an In dangling bond (backed by two P and one O) with added OH near the interface of Al2O3 on In-terminated InP(001) (0.3 Å into the InP from interface 2, the lower cation-terminated (001) face of InP against Al2O3) was studied in HSE06 (remark: one site in one model; the defect moves or rebonds away from this site; the site was built around H, so may be tight; a lower structure may be missing; the passivant also bonds to other atoms; not checked against measurements), where its binding energy (positive if bound) relative to a free OH radical (Fermi level at the VBM of InP) equals 2.51 eV, its binding energy (positive if bound) relative to a free OH radical (Fermi level at mid-gap of InP) equals 3.18 eV and its binding energy (positive if bound) relative to a free OH radical (Fermi level at the CBM of InP) equals 3.84 eV.
Within HSE06, an N vacancy with added OH near the interface of Al2O3 on GaN(0001) (1.5 Å deep in GaN, interface 1, Ga-face (0001) GaN/Al2O3) (remark: one site in one model; the defect moves or rebonds away from this site; includes a wider rearrangement of the stack; the passivant doesn't stay bonded at the defect; not checked against measurements) is found to have a binding energy (positive if bound) relative to a free OH radical (charge +2 before and after) of 4.05 eV, a binding energy (positive if bound) relative to a free OH radical (Fermi level at mid-gap of GaN) of 3.37 eV and a binding energy (positive if bound) relative to a free OH radical (Fermi level at the CBM of GaN) of 3.99 eV.
a Ge dangling bond (backed by two Ge and one Si) with added OH near the interface of SiO2 on relaxed Si0.25Ge0.75(001) (at a depth of 0.5 Å in the Si0.25Ge0.75 from interface 2) was studied in HISS (remark: one site in one model; the site was built around H, so may be tight; a lower structure may be missing; not checked against measurements), where its binding energy (positive if bound) relative to a free OH radical (charge 0 before and after) equals 3.75 eV, its binding energy (positive if bound) relative to a free OH radical (Fermi level at the VBM of Si0.25Ge0.75) equals 3.75 eV, its binding energy (positive if bound) relative to a free OH radical (Fermi level at mid-gap of Si0.25Ge0.75) equals 3.75 eV and its binding energy (positive if bound) relative to a free OH radical (Fermi level at the CBM of Si0.25Ge0.75) equals 3.27 eV.